PET-OMat-S (machine-learned potential) run on CrO6RbTe in P312, trigonal finished: volume = 16.5 Å³ per atom